Simulation summary

## a-Ge$_{0.33}$As$_{0.27}$Te$_{0.22}$Se$_{0.18}$
r2SCAN results
remark: a learned potential made the glass
static k value: 20.701

## a-Ta$_{0.56}$Hf$_{0.23}$Al$_{0.15}$Ti$_{0.06}$O$_{2.205}$
r2SCAN results
remark: a learned potential made the glass
static k value: 15.362

## a-Al$_{0.58}$Hf$_{0.37}$Ti$_{0.05}$O$_{1.71}$
r2SCAN results
remark: a learned potential made the glass
static k value: 12.410

## a-Si$_{0.5}$Se$_{0.5}$
r2SCAN results
remark: a learned potential made the glass
static k value: 8.252

## a-Si$_{0.46}$Ge$_{0.29}$Al$_{0.13}$B$_{0.12}$O$_{1.875}$
r2SCAN results
remark: a learned potential made the glass
static k value: 4.917

## a-Zn$_{0.56}$In$_{0.44}$O$_{1.22}$
r2SCAN results
remark: a learned potential made the glass
static k value: 15.113

## a-Si$_{0.84}$B$_{0.16}$O$_{1.92}$
r2SCAN results
remark: a learned potential made the glass
static k value: 3.636

## amorphous Si50N38H12 at 2.346 g/cm³
r2SCAN results
remark: a learned potential made the glass
static k value: 9.420

## a-SiSrO$_x$N$_y$ (Si:Sr = 83:17, O:N = 37:63)
r2SCAN results
remark: a learned potential made the glass
static k value: 8.739

## a-Ti$_{0.45}$Hf$_{0.34}$Nb$_{0.21}$O$_{2.105}$
r2SCAN results
remark: a learned potential made the glass
static k value: 24.070

## a-Ti$_{0.89}$Ta$_{0.11}$O$_{2.055}$
r2SCAN results
remark: a learned potential made the glass
static k value: 29.421

## a-AlSiO$_x$N$_y$ (Al:Si = 64:36, O:N = 53:47)
r2SCAN results
remark: a learned potential made the glass
static k value: 8.687

## amorphous As17Ge10Se73
r2SCAN results
remark: a learned potential made the glass
static k value: 9.123

## a-In$_{0.7}$Ge$_{0.25}$Sn$_{0.05}$O$_{1.65}$
r2SCAN results
remark: a learned potential made the glass
static k value: 13.805

## amorphous In70Sn18W12 oxide
r2SCAN results
remark: a learned potential made the glass
static k value: 19.370

## a-Zr$_{0.72}$Al$_{0.28}$O$_{1.86}$
r2SCAN results
remark: a learned potential made the glass
static k value: 20.238

## a-Ti$_{0.8}$Zn$_{0.2}$O$_{1.8}$
r2SCAN results
remark: a learned potential made the glass
static k value: 30.102

## a-Al$_{0.42}$Ti$_{0.3}$Zr$_{0.16}$La$_{0.12}$O$_{1.73}$
r2SCAN results
remark: a learned potential made the glass
static k value: 18.118

## a-Al$_{0.49}$Y$_{0.29}$Hf$_{0.22}$O$_{1.61}$
r2SCAN results
remark: a learned potential made the glass
static k value: 13.179

## a-Ta$_{0.57}$Si$_{0.3}$Al$_{0.13}$O$_{2.22}$
r2SCAN results
remark: a learned potential made the glass
static k value: 9.594

## a-Si$_{0.68}$B$_{0.2}$Al$_{0.12}$O$_{1.84}$
r2SCAN results
remark: a learned potential made the glass
static k value: 3.877

## amorphous Ta76Al24 oxide
r2SCAN results
remark: a learned potential made the glass
static k value: 15.534

## a-SiBaAlCaO$_x$N$_y$ (Si:Ba:Al:Ca = 62:15:14:9, O:N = 85:15)
r2SCAN results
remark: a learned potential made the glass
static k value: 8.286

## a-Hf$_{0.56}$La$_{0.3}$Si$_{0.14}$O$_{1.85}$
r2SCAN results
remark: a learned potential made the glass
static k value: 18.265